Computed values

| compound | symmetry | system | functional | remark | cell volume per atom [A^3/atom] |
|---|---|---|---|---|---|
| Pb₃SnO₆ | R3̄, No. 148 | 3 GPa | HSE | - | 13.9 |
| Rb₂TaNbS₆ | Imm2, No. 44 | - | HSE | doubtful: the cells may differ in a second way, such as a distortion that only some of them made, so their differences needn't come from the stated change | 27.9 |
| Pd₃Se₂ | R32, No. 155 | - | r²SCAN | - | 18.9 |
| Sr₄N₂HCl | R3̄m, No. 166 | - | optPBE-vdW | - | 21.7 |
| CsRb₃Tl₂In₂Te₄ | Pm, No. 6 | - | LDA | - | 39.1 |
| Ag2HgSnSTe3 | Cm | at 6 GPa | CAM-B3LYP+SOC | - | 28.5 |
| KLaAg₂I₆ | R3, No. 146 | - | r²SCAN | - | 39.8 |
| Cs₂KAt₃ | P3̄m1, No. 164 | - | LDA | - | 51.2 |